With RPBE on r2SCAN geometries, we obtain for Bi at an W site in a-W64B20N16 (averaged over sites) (remark: not checked against measurements; a learned potential made the glass; some hops end in hardly any well; only 1 site gave a value; sites were chosen for an easy hop of the host's atom) a barrier to hop into a neighbouring W vacancy of 0.10 eV and an activation energy of the vacancy hop relative to W's own (barrier difference less binding) of -1.96 eV. With r²SCAN, we obtain for La at an W site in a-WSi2 (averaged over sites) (remark: not checked against measurements; a learned potential made the glass; only 2 sites gave a value; sites were chosen for an easy hop of the host's atom) a barrier to hop into a neighbouring W vacancy of 1.29 eV.